First-principles data

According to LAK on r²SCAN geometries, a Zn atom (bonded to 4 O; to 3 O without the defect; 2.43 Å from the defect) at interstitial H (charge +1; as a hydroxyl; nearest metals Zn at 2.4 Å, In at 2.5 Å, Zn at 2.6 Å, Ga at 3.3 Å and Ga at 3.7 Å) in amorphous InGaZnO₄ with a low mass density of 4.75 g cm⁻³ (remark: such values missed their lab check; a learned potential made the glass; the sign means little, as η is near 1) has a ⁶⁷Zn quadrupolar coupling constant C_Q of -24.5 MHz.
According to HSE06-D3//r²SCAN+rVV10, ZrF₄ on α-cristobalite SiO₂(101) with 4.9 single silanols per nm² (coverage 0.61 per nm², intact) (remark: the same calculation in r2SCAN+rVV10 missed its lab check) has an adsorbate binding energy E_b (more negative = stronger binding) of -1.55 eV.